Computed values

CaScCuSe3(010) slab (P2_1/m), 7.7-Å-thick slab; optB88-vdW (remark: doubtful: it includes the strain energy of another functional's geometry); γ_surf 0.89 J/m²
Co4Zn(101) slab (I4/m), 8.9-Å-thick slab; HISS (remark: doubtful: it includes the strain energy of another functional's geometry); γ_surf 1.45 J/m²
WO2 (tungsten(IV) oxide) (Fm-3m), (110) surface, 8.6-Å-thick slab; GGA-PBEsol; γ_surf 1.32 J/m²
Ti2Se(100) slab (C2/m), 20.6-Å-thick slab; DFT-LDA (remark: doubtful: it includes the strain energy of another functional's geometry); γ_surf 1.08 J/m²